Q: What does DD-PBE0 on HSE06 geometries give for a C dopant on an O site adjacent to a N dopant on an O site in monoclinic ZrO₂ (charge 0, spin 1/2, on the O site with 4 Zr at a mean 2.21 Å and the O site with 3 Zr at a mean 2.09 Å, about C1 symmetry, nucleus: Zr with 5 O at 2.05 to 2.20 Å, 1 N at 2.11 Å and 1 C at 2.17 Å, 2.11 Å from the atom with the most spin) (remark: this charge is never the stable one; the isotropic part is numerically unsure by about 3 MHz; the isotropic part lacks core polarization)?
A: The ⁹¹Zr Fermi contact term A_iso is 8.81 MHz.

Q: What does PBEsol on HSE06 geometries give for Ga on Hf's site next to Ti on Hf's site in HfZrO4 (Pc) (polar orthorhombic phase, Hf and Zr in alternate (001) planes, charge 0, spin 1/2, about C1 symmetry, nucleus: Zr with 7 O at 2.03 to 2.29 Å, 3.53 Å from the atom with the most spin) (remark: hardly checked against measurements for such a metal; a lower, rearranged state exists; the isotropic part is numerically unsure by about 3 MHz; the isotropic part lacks core polarization)?
A: The ⁹¹Zr Fermi contact term A_iso is 4.67 MHz.